DFT results

RPBE-D3//r2SCAN+rVV10 gives NH2 adsorbed on the α-cristobalite SiO2 (101) surface with 2.4 OSiMe3 nm⁻² and 2.4 OH nm⁻² (0.61 intact molecules per nm²) (remark: not checked against measurements; one of several forms of this termination; at best metastable, as a reacted form is lower in r2SCAN+rVV10) an energy of adsorption, negative when adsorption is favorable of -0.52 eV.